With AM05, we obtain for ordered Sn₀.₁₂₅Si₀.₃₇₅Ge₀.₅ in No. 156 an electronic density of states near the Fermi level (within about 0.4 eV) of 0.093 states/eV per atom. With PET-OMAD-S (machine-learned potential), we obtain for the (100) WRuO₄ surface in No. 65 (t_film = 6.8 Å) a surface formation energy of 1.25 J/m^2. Calculations on the (001) rock-salt rubidium fluoride surface in No. 225 (t_film = 11.5 Å) with PBE+D3(BJ) yield a conduction band minimum below the vacuum level of 0.83 eV. Calculations on the neutral H interstitial in zinc metavanadate (ZnV₂O₆) in No. 5 (simulation box of 36 atoms) with PBE (remark: doubtful) yield a maximum atom-resolved spin moment of 0.622 μB. With PBEsol, we obtain for Co₂PdNi₄ in No. 12 a magnetic moment per atom of 0.92 μB per atom. With PBEsol, we obtain for the (010) surface of fergusonite YNbO4 in C2/c (5.5 Å film) a VBM depth below vacuum of 7.11 eV. Calculations on the (110) silicon-III surface (d_slab = 11.8 Å, hydrogen termination) with PBE yield a conduction band minimum below the vacuum level of 4.20 eV. Calculations on Cs5Sr2BiSb2 in I4mm with PBE yield a highest phonon frequency at q = 0 for the cell used in the calculation of 109.8 cm-1 and a ΔE_mix vs. I4/mmm Cs₅Sr₂Sb₃ and I4/mmm Cs₅Sr₂Bi₃ of 5.857 meV/atom. With SevenNet-l3i5 (machine-learned potential), we obtain for the (010) ordered In₀.₇₅Al₀.₂₅P surface in No. 8 (t_film = 6.2 Å) a surface formation energy of 0.66 J/m^2. Calculations on a neutral vacancy on the Te sublattice (next to 1 Sb and 2 Sc) in a sheet of Bi₂ScSbSe₂Te₄ (simulation box of 20 atoms) with r2SCAN yield a conduction band minimum below the vacuum level of 4.53 eV. With PBE, we obtain for ordered W₀.₅Mo₀.₅Se₀.₅TeS₀.₅ in No. 156 (remark: doubtful: it includes the strain energy of another functional's geometry) a ΔE_mix vs. P3m1 WMoSeTe₃ and P3m1 WMoSeS₃ of 37.84 meV/atom. Calculations on substitutional Hg on the Al site (11-fold site) in Cu₂Al₃ in No. 164 (doped at 1 in 27, biaxially strained by +1.6% in the (0001) plane) with PET-OMat-S (machine-learned potential) yield a substitutional energy of 0.54 eV. Calculations on the (11-20) surface of InGaPAs in R3m (12.4 Å film) with HSE06@PBE yield a calculated lowest direct bandgap of 1.529 eV. With PBEsol, we obtain for the neutral Cu interstitial in RbTiPBr₂ in No. 187 (pure-element reservoirs, 35-atom supercell) a formation energy of -0.34 eV. With PBEsol, we obtain for the (010) TaVO₅ surface in No. 11 (t_film = 5.6 Å) a conduction band minimum below the vacuum level of 4.84 eV. With HSE06+D3(BJ), we obtain for the (110) cubic potassium borohydride surface in No. 216 (t_film = 9.5 Å) a calculated lowest direct bandgap of 6.430 eV. Calculations on the (100) surface plane of zinc oxide (ZnO) in No. 136 (t_film = 11.0 Å) with PBEsol+D3(BJ) yield a surface formation energy of 1.18 J/m^2. Calculations on the (010) ordered Zr₀.₂₅Ti₀.₇₅N surface in No. 12 (t_film = 7.7 Å) with PET-OMat-S (machine-learned potential) yield a surface formation energy of 2.50 J/m^2. Calculations on the (110) surface of half-Heusler MgPtSb in F-43m (9.0 Å film) with PBEsol (remark: doubtful: it includes the strain energy of another functional's geometry) yield a surface formation energy of 1.12 J/m^2. Calculations on a neutral As vacancy (site 2 of 2) in Al5P2As3 in Imm2 (30-atom cell) with PBEsol yield an average displacement of first-nearest-neighbor atoms away from the defect site of -0.285 Å and a maximum host-atom displacement of 0.426 Å. Calculations on the (112̄0) K₄ZnP₂ surface in No. 166 (t_film = 11.3 Å) with HSE06 yield a VBM depth below vacuum of 2.98 eV. Calculations on a neutral Si vacancy in stishovite (SiO2) in P42/mnm (under +1.5% of biaxial strain in the (001) plane, 24-atom cell) with PBEsol (remark: doubtful: the moment doesn't fit the electron count, so bands are partly filled on this k-mesh) yield a total magnetic moment per cell of 3 μB and a maximum atom-resolved spin moment of 0.426 μB. With HSE03, we obtain for the (110) surface plane of magnesium oxide (MgO) (t_film = 22.5 Å) a VBM depth below vacuum of 5.60 eV. When MgO (Fm-3m) is measured, the ionisation energy is 6.7 eV (MIES). With LDA, we obtain for the (100) surface of NiFe in Pmmn (5.0 Å film) a calculated bandgap energy of 0.00 eV. With r2SCAN, we obtain for substitutional Cu on the Zn site in ordered Cd₀.₇₅Zn₀.₂₅S₀.₅Te₀.₅ in No. 35 (1/4 substitution) a substitutional energy of 1.59 eV. With PBE, we obtain for WAlAs in No. 107 a calculated bandgap energy of 0.00 eV. With PBEsol, we obtain for Sc₃In₂GaN₆ in No. 146 an electron band mass of 0.20 mₑ. Calculations on TiSiN2O in Cc with HSE06 yield a calculated lowest direct bandgap of 3.817 eV. Calculations on ZrTa₂C₃ in No. 164 with MACE-MPA-0 (machine-learned potential) yield an atomic volume of 11.7 Å^3/atom. Calculations on the (010) TaW surface in No. 65 (t_film = 13.8 Å) with PBE yield a surface formation energy of 2.74 J/m^2. Calculations on the (100) ordered PbSe₀.₈Te₀.₂ surface in No. 12 (t_film = 6.3 Å) with HSE06@PBE yield a calculated lowest direct bandgap of 1.065 eV. With HSE03, we obtain for substitutional I on the Se site (next to 3 Sn) in ZrSn₃Se₈ in No. 164 (x_I = 6.25%) a calculated widest gap in the density of states around EF of 0.416 eV and a calculated gap between the highest occupied and lowest unoccupied levels of 0.000 eV.